DFT results

Hg2Mg (I4/mmm, no. 139), structure optimized with r2SCAN
functional: r2SCAN + spin-orbit coupling + Boltzmann transport with a constant mean free path
remark: the same calculation in r2SCAN missed its lab check
single-band carrier concentration at 295 K from the absolute value of the mean R_H: 29.5 ×10²² cm⁻³
Hall mobility per nanometre of carrier mean free path (T = 295 K): 0.149 cm2/V·s

AlScCu2 (Fm-3m, no. 225), structure optimized with r2SCAN
functional: LAK + Boltzmann transport with a constant mean free path
remark: the same calculation in r2SCAN missed its lab check
single-band carrier concentration at 295 K from the absolute value of the mean R_H: 2.18 ×10²² cm⁻³
Hall mobility per nanometre of carrier mean free path (T = 295 K): 2.22 cm2/V·s

cubic NbBaO3, structure optimized with r2SCAN
functional: PBEsol + Boltzmann transport with a constant mean free path
remark: the same calculation in r2SCAN missed its lab check
single-band carrier concentration at 295 K from the absolute value of the mean R_H: 1.93 ×10²² cm⁻³
Hall mobility per nanometre of carrier mean free path (T = 295 K): 2.11 cm2/V·s

Bi2Ir (P2_1/c, no. 14), r2SCAN cell and atomic positions, with c > a > b
functional: LAK + Boltzmann transport with a constant mean free path
remark: the same calculation in r2SCAN missed its lab check; without dispersion, so weakly bound layers or chains may lie too far apart; its Fermi surface is small, so slight doping could change this greatly; so anisotropic that a polycrystal's value can lie far from the mean
single-band carrier concentration at 295 K from the absolute value of the mean R_H: 0.140 ×10²² cm⁻³
Hall mobility per nanometre of carrier mean free path (T = 295 K): 1.99 cm2/V·s

Al3Y2Si2 (C2/m, no. 12), structure optimized with r2SCAN, axes chosen so that a > c > b
functional: HSE06 + Boltzmann transport with a constant mean free path
remark: the same calculation in r2SCAN missed its lab check
single-band carrier concentration at 295 K from the absolute value of the mean R_H: 1.23 ×10²² cm⁻³
Hall mobility per nanometre of carrier mean free path (T = 295 K): 2.54 cm2/V·s

Sn2Ga3Ni5 (Cmcm, no. 63), relaxed using the r2SCAN functional, a the shortest axis and b the longest
functional: r2SCAN + spin-orbit coupling + Boltzmann transport with a constant mean free path
remark: the same calculation in r2SCAN missed its lab check; so anisotropic that a polycrystal's value can lie far from the mean
single-band carrier concentration at 295 K from the absolute value of the mean R_H: 5.42 ×10²² cm⁻³
Hall mobility per nanometre of carrier mean free path (T = 295 K): 0.866 cm2/V·s

In8IrLa2 (P4/mmm, no. 123), structure optimized with r2SCAN
functional: HSE06 + Boltzmann transport with a constant mean free path
remark: the same calculation in r2SCAN missed its lab check; so anisotropic that a polycrystal's value can lie far from the mean
single-band carrier concentration at 295 K from the absolute value of the mean R_H: 1.40 ×10²² cm⁻³
Hall mobility per nanometre of carrier mean free path (T = 295 K): 2.47 cm2/V·s

TiNi2Cu (Pmmn), r2SCAN structure, axes a < c < b
functional: PBEsol + Boltzmann transport with a constant mean free path
remark: the same calculation in r2SCAN missed its lab check; so anisotropic that a polycrystal's value can lie far from the mean
single-band carrier concentration at 295 K from the absolute value of the mean R_H: 7.37 ×10²² cm⁻³
Hall mobility per nanometre of carrier mean free path (T = 295 K): 0.729 cm2/V·s

Ni6Si2B (P-62m, no. 189), structure optimized with r2SCAN
functional: HSE06 + Boltzmann transport with a constant mean free path
remark: the same calculation in r2SCAN missed its lab check; so anisotropic that a polycrystal's value can lie far from the mean
single-band carrier concentration at 295 K from the absolute value of the mean R_H: 6.68 ×10²² cm⁻³
Hall mobility per nanometre of carrier mean free path (T = 295 K): 0.819 cm2/V·s

Ir3Li (Imm2, no. 44), relaxed using the r2SCAN functional, a the shortest axis and b the longest
functional: LAK + Boltzmann transport with a constant mean free path
remark: the same calculation in r2SCAN missed its lab check
single-band carrier concentration at 295 K from the absolute value of the mean R_H: 4.34 ×10²² cm⁻³
Hall mobility per nanometre of carrier mean free path (T = 295 K): 1.83 cm2/V·s

ZrB12 (Fm-3m, no. 225), structure optimized with r2SCAN
functional: r2SCAN + spin-orbit coupling + Boltzmann transport with a constant mean free path
remark: the same calculation in r2SCAN missed its lab check
single-band carrier concentration at 295 K from the absolute value of the mean R_H: 2.72 ×10²² cm⁻³
Hall mobility per nanometre of carrier mean free path (T = 295 K): 1.75 cm2/V·s

Sn3NiSr (I4mm, no. 107), structure optimized with r2SCAN
functional: PBEsol + Boltzmann transport with a constant mean free path
remark: the same calculation in r2SCAN missed its lab check
single-band carrier concentration at 295 K from the absolute value of the mean R_H: 9.21 ×10²² cm⁻³
Hall mobility per nanometre of carrier mean free path (T = 295 K): 0.356 cm2/V·s

Al12W (Im-3, no. 204), structure optimized with r2SCAN
functional: r2SCAN + spin-orbit coupling + Boltzmann transport with a constant mean free path
remark: the same calculation in r2SCAN missed its lab check
single-band carrier concentration at 295 K from the absolute value of the mean R_H: 0.991 ×10²² cm⁻³
Hall mobility per nanometre of carrier mean free path (T = 295 K): 2.72 cm2/V·s

Ag2Ca (Imma, no. 74), r2SCAN-optimized geometry with lattice parameters a < b < c
functional: PBEsol + Boltzmann transport with a constant mean free path
remark: the same calculation in r2SCAN missed its lab check
single-band carrier concentration at 295 K from the absolute value of the mean R_H: 1.59 ×10²² cm⁻³
Hall mobility per nanometre of carrier mean free path (T = 295 K): 2.59 cm2/V·s

CoSn-type PbRh, structure optimized with r2SCAN
functional: r2SCAN + Boltzmann transport with a constant mean free path
remark: this method missed its lab check; so anisotropic that a polycrystal's value can lie far from the mean
single-band carrier concentration at 295 K from the absolute value of the mean R_H: 0.798 ×10²² cm⁻³

211 MAX phase AlNb2C, structure optimized with r2SCAN
functional: PBEsol + Boltzmann transport with a constant mean free path
remark: the same calculation in r2SCAN missed its lab check; so anisotropic that a polycrystal's value can lie far from the mean
single-band carrier concentration at 295 K from the absolute value of the mean R_H: 3.55 ×10²² cm⁻³
Hall mobility per nanometre of carrier mean free path (T = 295 K): 1.32 cm2/V·s

PdSr2 (Pnma, no. 62), r2SCAN cell and atomic positions, with c > a > b
functional: r2SCAN + Boltzmann transport with a constant mean free path
remark: this method missed its lab check; the bands' parts of the mean Hall coefficient nearly cancel, so unequal scattering could change even its sign
single-band carrier concentration at 295 K from the absolute value of the mean R_H: 0.604 ×10²² cm⁻³
Hall mobility per nanometre of carrier mean free path (T = 295 K): 2.44 cm2/V·s

CoZr6As2 (P-62m, no. 189), structure optimized with r2SCAN
functional: r2SCAN + Boltzmann transport with a constant mean free path
remark: this method missed its lab check; so anisotropic that a polycrystal's value can lie far from the mean
single-band carrier concentration at 295 K from the absolute value of the mean R_H: 2.45 ×10²² cm⁻³
Hall mobility per nanometre of carrier mean free path (T = 295 K): 1.64 cm2/V·s

La2Ni2Zn (Immm), r2SCAN structure, axes a < b < c
functional: HSE06 + Boltzmann transport with a constant mean free path
remark: the same calculation in r2SCAN missed its lab check
single-band carrier concentration at 295 K from the absolute value of the mean R_H: 3.32 ×10²² cm⁻³
Hall mobility per nanometre of carrier mean free path (T = 295 K): 1.05 cm2/V·s

NiNbAs2 (Pnma, no. 62), r2SCAN cell and atomic positions, with c > a > b
functional: LAK + Boltzmann transport with a constant mean free path
remark: the same calculation in r2SCAN missed its lab check
single-band carrier concentration at 295 K from the absolute value of the mean R_H: 2.52 ×10²² cm⁻³
Hall mobility per nanometre of carrier mean free path (T = 295 K): 1.01 cm2/V·s

ThSi2-type BaGe2 (I41/amd), r2SCAN structure
functional: LAK + Boltzmann transport with a constant mean free path
remark: the same calculation in r2SCAN missed its lab check
single-band carrier concentration at 295 K from the absolute value of the mean R_H: 1.65 ×10²² cm⁻³
Hall mobility per nanometre of carrier mean free path (T = 295 K): 1.20 cm2/V·s

TlLu3C (Pm-3m, no. 221), structure optimized with r2SCAN
functional: r2SCAN + Boltzmann transport with a constant mean free path
remark: this method missed its lab check; its Fermi surface is small, so slight doping could change this greatly
single-band carrier concentration at 295 K from the absolute value of the mean R_H: 0.0367 ×10²² cm⁻³
Hall mobility per nanometre of carrier mean free path (T = 295 K): 8.19 cm2/V·s

Be17Ta2 (R-3m, no. 166), structure optimized with r2SCAN
functional: r2SCAN + spin-orbit coupling + Boltzmann transport with a constant mean free path
remark: the same calculation in r2SCAN missed its lab check
single-band carrier concentration at 295 K from the absolute value of the mean R_H: 2.20 ×10²² cm⁻³
Hall mobility per nanometre of carrier mean free path (T = 295 K): 1.79 cm2/V·s

Au3Ca5 (I4/mcm, no. 140), structure optimized with r2SCAN
functional: HSE06 + Boltzmann transport with a constant mean free path
remark: the same calculation in r2SCAN missed its lab check
single-band carrier concentration at 295 K from the absolute value of the mean R_H: 0.990 ×10²² cm⁻³
Hall mobility per nanometre of carrier mean free path (T = 295 K): 2.71 cm2/V·s

D019 Ir3W, structure optimized with r2SCAN
functional: r2SCAN + spin-orbit coupling + Boltzmann transport with a constant mean free path
remark: the same calculation in r2SCAN missed its lab check
single-band carrier concentration at 295 K from the absolute value of the mean R_H: 18.0 ×10²² cm⁻³
Hall mobility per nanometre of carrier mean free path (T = 295 K): 0.303 cm2/V·s

Heusler CuNi2Sb, structure optimized with r2SCAN
functional: PBEsol + Boltzmann transport with a constant mean free path
remark: the same calculation in r2SCAN missed its lab check; the lattice has imaginary phonons at 295 K in one or more functionals
single-band carrier concentration at 295 K from the absolute value of the mean R_H: 11.4 ×10²² cm⁻³
Hall mobility per nanometre of carrier mean free path (T = 295 K): 0.718 cm2/V·s

SnPdCa (Pnma, no. 62), r2SCAN cell and atomic positions, with c > a > b
functional: r2SCAN + spin-orbit coupling + Boltzmann transport with a constant mean free path
remark: the same calculation in r2SCAN missed its lab check
single-band carrier concentration at 295 K from the absolute value of the mean R_H: 2.47 ×10²² cm⁻³
Hall mobility per nanometre of carrier mean free path (T = 295 K): 1.22 cm2/V·s

Ni3Ti-type Pt3Hf, structure optimized with r2SCAN
functional: PBEsol + Boltzmann transport with a constant mean free path
remark: the same calculation in r2SCAN missed its lab check
single-band carrier concentration at 295 K from the absolute value of the mean R_H: 0.800 ×10²² cm⁻³
Hall mobility per nanometre of carrier mean free path (T = 295 K): 1.02 cm2/V·s

NbBe12 (I4/mmm), r2SCAN structure
functional: r2SCAN + Boltzmann transport with a constant mean free path
remark: this method missed its lab check
single-band carrier concentration at 295 K from the absolute value of the mean R_H: 1.46 ×10²² cm⁻³
Hall mobility per nanometre of carrier mean free path (T = 295 K): 2.69 cm2/V·s

Bi2Rb (Fd-3m, no. 227), structure optimized with r2SCAN
functional: r2SCAN + Boltzmann transport with a constant mean free path
remark: this method missed its lab check; without dispersion, so weakly bound layers or chains may lie too far apart; the bands' parts of the mean Hall coefficient nearly cancel, so unequal scattering could change even its sign
single-band carrier concentration at 295 K from the absolute value of the mean R_H: 11.4 ×10²² cm⁻³
Hall mobility per nanometre of carrier mean free path (T = 295 K): 0.372 cm2/V·s

Cu4Zr3Si2 (P-62m, no. 189), structure optimized with r2SCAN
functional: HSE06 + Boltzmann transport with a constant mean free path
remark: the same calculation in r2SCAN missed its lab check
single-band carrier concentration at 295 K from the absolute value of the mean R_H: 0.788 ×10²² cm⁻³
Hall mobility per nanometre of carrier mean free path (T = 295 K): 2.53 cm2/V·s

LaRh3Ga2 (P6/mmm), r2SCAN structure
functional: r2SCAN + Boltzmann transport with a constant mean free path
remark: this method missed its lab check; may not be converged; so anisotropic that a polycrystal's value can lie far from the mean
single-band carrier concentration at 295 K from the absolute value of the mean R_H: 2.13 ×10²² cm⁻³
Hall mobility per nanometre of carrier mean free path (T = 295 K): 2.56 cm2/V·s